First-principles data

HSE06 on r2SCAN geometries gives an O atom (bonded to 2 Ga and 1 Zn at 1.83 to 1.95 Å) in amorphous multicomponent oxide with In, Ga and Zn cations in a mole ratio of 2:1:2 (defect-free, melt-quenched sample 4) (remark: such values missed their lab check; a learned potential made the glass) a ¹⁷O quadrupolar coupling constant C_Q of -4.58 MHz.
HSE06 on r2SCAN geometries predicts that an O atom (bonded to 3 Ga; to 2 Ga and 1 Zn without the defect; 1.88 Å from the defect) at an O vacancy (charge 0; the missing O was bonded to 2 Ga and 1 Zn; nearest metals Ga at 1.1 Å, Zn at 2.1 Å, Ga at 2.8 Å, Ga at 3.0 Å and Ga at 3.2 Å) in amorphous-phase InGaZnO4 (remark: such values missed their lab check; a learned potential made the glass; the sign means little, as η is near 1) has a ¹⁷O quadrupolar coupling constant C_Q of 5.41 MHz.
LAK on r2SCAN geometries gives an O atom (neighbours Ga at 1.82 Å (which has 4 O), Ga at 1.93 Å (5 O), In at 2.19 Å (5 O); 3.68 Å from the defect) at interstitial H (charge -1; as H on metal; nearest metals In at 1.8 Å, In at 2.1 Å, Zn at 2.5 Å, Ga at 2.5 Å and Zn at 3.2 Å) in amorphous multicomponent oxide with In, Ga and Zn cations in a mole ratio of 4:2:3 (remark: such values missed their lab check; a learned potential made the glass; usually not the lowest form at this charge) a ¹⁷O quadrupolar coupling constant C_Q of 3.68 MHz and an electric field gradient asymmetry parameter of 0.72.
r2SCAN with semicore states predicts that an O atom (bonded to 2 In, 1 Ga and 1 Zn at 1.85 to 2.17 Å) in amorphous multicomponent oxide with In, Ga and Zn cations in a mole ratio of 2:2:1 (defect-free, melt-quenched sample 4) (remark: such values missed their lab check; a learned potential made the glass) has a ¹⁷O quadrupolar coupling constant C_Q of 1.95 MHz.
HSE06 on r2SCAN geometries gives an O atom (bonded to 2 In and 1 Ga at 1.84 to 2.15 Å) in amorphous multicomponent oxide with In, Ga and Zn cations in a mole ratio of 2:1:1 (defect-free, melt-quenched sample 3) (remark: such values missed their lab check; a learned potential made the glass) a ¹⁷O quadrupolar coupling constant C_Q of 6.05 MHz.
r2SCAN with semicore states predicts that an O atom (bonded to 4 In at 2.15 to 2.32 Å) in amorphous multicomponent oxide with In, Ga and Zn cations in a mole ratio of 10:1:1 (defect-free, melt-quenched sample 3) (remark: such values missed their lab check; a learned potential made the glass) has a ¹⁷O quadrupolar coupling constant C_Q of -2.74 MHz.
HSE06 on r2SCAN geometries predicts that an O atom (bonded to 3 In and 1 Zn; 3.39 Å from the defect) at an O vacancy (charge 0; the missing O was bonded to 3 In and 1 Zn; nearest metals In at 1.7 Å, In at 1.8 Å, In at 2.7 Å, Zn at 2.7 Å and In at 3.6 Å) in amorphous multicomponent oxide with In, Ga and Zn cations in a mole ratio of 5:1:3 (remark: such values missed their lab check; a learned potential made the glass; the sign means little, as η is near 1) has a ¹⁷O quadrupolar coupling constant C_Q of 2.29 MHz.
LAK on r2SCAN geometries predicts that an O atom (bonded to 1 In, 1 Ga and 1 Zn at 1.80 to 2.11 Å) in amorphous multicomponent oxide with In, Ga and Zn cations in a mole ratio of 1:3:2 (defect-free, melt-quenched sample 4) (remark: such values missed their lab check; a learned potential made the glass) has a ¹⁷O quadrupolar coupling constant C_Q of 4.81 MHz.
HSE06 on r2SCAN geometries gives an O atom (bonded to 3 In and 1 Zn; 3.70 Å from the defect) at interstitial H (charge -1; as a hydroxyl; nearest metals In at 2.5 Å, In at 2.6 Å, Zn at 2.6 Å, Zn at 2.7 Å and In at 2.9 Å) in amorphous multicomponent oxide with In, Ga and Zn cations in a mole ratio of 5:1:6 (remark: such values missed their lab check; a learned potential made the glass; it may ionize in a larger cell; metals trap two of the electrons, and in HSE06 such forms are almost never as stable as charge +1; includes a lasting rearrangement of the glass) a ¹⁷O quadrupolar coupling constant C_Q of 2.52 MHz.
HSE06 on r2SCAN geometries gives an O atom (bonded to 3 In and 1 Ga; 2.75 Å from the defect) at an O vacancy holding two H (charge 0; as two H on metals; the missing O was bonded to 2 In, 1 Ga and 1 Zn; nearest metals In at 2.1 Å, In at 2.1 Å, Ga at 2.3 Å, Zn at 2.8 Å and Ga at 3.3 Å) in amorphous In-Ga-Zn oxide (In:Ga:Zn = 3:1:2) (remark: such values missed their lab check; a learned potential made the glass; includes a lasting rearrangement of the glass) a ¹⁷O quadrupolar coupling constant C_Q of -3.15 MHz.
HSE06 on r2SCAN geometries predicts that an O atom (bonded to 4 In at 2.08 to 2.34 Å) in amorphous indium zinc oxide with an atomic In:Zn ratio of 5:1 (defect-free, melt-quenched sample 2) (remark: such values missed their lab check; a learned potential made the glass) has a ¹⁷O quadrupolar coupling constant C_Q of 2.86 MHz.
r2SCAN with semicore states predicts that an O atom (bonded to 4 In at 2.13 to 2.50 Å) (the lower in coupling of 2 such) in amorphous-phase In2O3 (defect-free, melt-quenched sample 1) (remark: such values missed their lab check; a learned potential made the glass) has a ¹⁷O quadrupolar coupling constant C_Q of 1.31 MHz.
LAK on r2SCAN geometries gives an O atom (bonded to 4 Zn; 3.86 Å from the defect) at an O vacancy holding two H (charge 0; as two H on metals; the missing O was bonded to 1 Ga and 2 Zn; nearest metals Zn at 1.8 Å, Zn at 1.9 Å, Ga at 2.4 Å, Zn at 3.3 Å and Ga at 3.3 Å) in amorphous multicomponent oxide with In, Ga and Zn cations in a mole ratio of 1:1:4 (remark: such values missed their lab check; a learned potential made the glass; the sign means little, as η is near 1) a ¹⁷O quadrupolar coupling constant C_Q of 2.13 MHz.
LAK on r2SCAN geometries predicts that an O atom (bonded to 4 In; 3.12 Å from the defect) at interstitial H (charge -1; as a hydroxyl; nearest metals In at 2.5 Å, Zn at 2.7 Å, In at 2.7 Å, In at 2.8 Å and Zn at 3.1 Å) in amorphous In-Ga-Zn oxide (In:Ga:Zn = 3:1:1) (remark: such values missed their lab check; a learned potential made the glass; it may ionize in a larger cell; metals trap two of the electrons, and in HSE06 such forms are almost never as stable as charge +1) has a ¹⁷O quadrupolar coupling constant C_Q of 2.88 MHz.
HSE06 on r2SCAN geometries gives an O atom (neighbours Ga at 1.93 Å (which has 6 O), Ga at 1.99 Å (5 O), Ga at 2.16 Å (5 O), Ga at 2.20 Å (3 O); 2.96 Å from the defect) at an O vacancy holding one H (charge -1; as H on metal; the missing O was bonded to 1 In and 3 Ga; nearest metals Ga at 1.5 Å, Ga at 2.1 Å, Ga at 2.1 Å, In at 2.3 Å and In at 3.5 Å) in amorphous In-Ga oxide (In:Ga = 1:5) (remark: such values missed their lab check; a learned potential made the glass; metals trap two of the electrons, and in HSE06 such forms are almost never as stable as charge +1) a ¹⁷O quadrupolar coupling constant C_Q of -3.38 MHz and an electric field gradient asymmetry parameter of 0.20.
HSE06 on r2SCAN geometries predicts that an O atom (bonded to 3 Ga; 2.87 Å from the defect) at an O vacancy holding one H (charge +1; as H on metal; the missing O was bonded to 2 In and 1 Ga; nearest metals Ga at 1.7 Å, In at 2.1 Å, In at 2.8 Å, Ga at 3.1 Å and Ga at 3.2 Å) in amorphous In-Ga oxide (In:Ga = 1:1) (remark: such values missed their lab check; a learned potential made the glass) has a ¹⁷O quadrupolar coupling constant C_Q of 5.61 MHz.